Calculated properties

Calculations on the reaction Si-CH3 + H2O → Si-OH + CH4 of one molecule with one Si-CH3 bond in OSG (SiCOH) with two methyl groups per three Si atoms (modeled as Si27C18O45H54) (attack at the Si of one SiO3C1 unit, 1.84 Å bond picked for low final-state energy, leaving C attached to 3 H and 1 Si at 107°, 112° and 113° to this bond) with r²SCAN+rVV10 (remark: not checked against measurements; the glass is a bond-switching model) yield an encounter complex energy relative to the infinitely separated molecule and glass of -0.24 eV.